Simulation summary

- gas-phase reaction SiCl4 + HF → SiFCl3 + HCl: ωB97M-V//PBE0-D3(BJ) (remark: not checked against measurements; the barrier from the reactants' complex may be much higher) ΔH^‡ at 298 K for one step, referenced to isolated reactants 119.3 kJ/mol, one-step Gibbs free energy barrier at 298 K and 1 bar relative to the separated reactants 156 kJ/mol, one-step Gibbs free energy barrier at 500 K and 1 bar relative to the separated reactants 183 kJ/mol, one-step Gibbs free energy barrier at 700 K and 1 bar relative to the separated reactants 209 kJ/mol
- N on Si's site in free-standing monolayer WSi2N4: dielectric-dependent range-separated hybrid r2SCAN (remark: an unsure charge correction; such values missed their lab check) double acceptor level (−1/−2) above E$_v$ 2.38 eV, double acceptor level (−1/−2) below E$_c$ 0.88 eV, position of the -1/-2 defect transition level relative to E$_{vac}$ -3.41 eV
- bixbyite In2O3 (Ia-3), C migration by the vacancy mechanism, path: the lowest for long-range travel, on O's site, paired with a vacancy of O, charge 0: DFT (r2SCAN) (remark: depends on the cell's size; a rival form or path lies close; not checked against measurements) minimum eigenvalue of ΔP$_{ij}$ = P$_{ij}$(saddle) − ⟨P$_{ij}$(ground state)⟩, averaged over orientations, P being the elastic dipole tensor (positive for expansion) -7.5 eV, intermediate principal value of the saddle-point elastic dipole tensor relative to the orientation-averaged ground state (positive = expansive) 3.6 eV, largest eigenvalue of ΔP$_{ij}$ = P$_{ij}$(saddle) − ⟨P$_{ij}$(ground state)⟩ averaged over orientations (positive for lattice expansion) 9.2 eV
- Ge-O bond breaking by HCl(aq) in GeO$_2$ modeled as a GeF$_3$-OGe(OH)$_3$ cluster, 3 further explicit waters, etchant at 1 mol/L, its parts already together, associative path: r2SCAN-D4/SMD//B3LYP-D4 (remark: this method missed its lab check; the change with temperature is unreliable) log10(k$_{Eyring}$/s⁻¹) per bond at 80 °C with 1 mol/L pre-associated etchant 9.5
- chlorinated monoclinic HfO2(-111), with 9.2 Cl per nm², reaction Hf* + 4 Cl* + N2H4(g) → Hf vacancy + HfCl4(N2H4)(g) at a top Hf atom (originally bonded to 4 O and 3 Cl), 1.31 nm² cell: r2SCAN+rVV10 (remark: not checked against measurements; includes the strain of a crowded layer; may include a rearrangement of the surface) total reaction energy per atom removed 0.36 eV
- ZrN (Fm$\bar{3}$m), in tension along [100], other stresses relaxed: DFT (r2SCAN) (remark: past the first instability in r2SCAN) true stress σ at a tensile strain of 10% 29.1 GPa, true stress σ at a tensile strain of 12.5% 30.1 GPa, true stress σ at a tensile strain of 15% 29.3 GPa
- amorphous In-Ga-Zn oxide (In:Ga:Zn = 1:1:2), O atom (bonded to 1 Ga and 2 Zn; 2.59 Å from the defect) at interstitial H (charge -1; as H on metal; nearest metals Ga at 1.6 Å, Ga at 2.4 Å, In at 2.4 Å, Zn at 2.5 Å and Zn at 3.2 Å): DFT (r2SCAN) (remark: not checked against measurements; a learned potential made the glass; usually not the lowest form at this charge; without the cell's charged background, about 0.2 eV higher per unit of positive charge; with the core hole its sign may differ) initial-state oxygen 1s core-electron binding energy minus its mean value in the film without defects -0.25 eV, defect-induced initial-state shift in the O 1s binding energy of the same atom -0.22 eV
- isolated neutral Al–Re diatomic system, lowest electronic state found, spin-unrestricted: scalar-relativistic MP2 (remark: unlike r2SCAN's) N$_α$ − N$_β$ at R = 0.9 Å 2